* gas-phase dissociation MgCl(OMe) → Mg(OMe) + Cl: CCSD(T)//ωB97X-D3(BJ) (remark: not checked against measurements) bond dissociation energy at 0 K 4.80 eV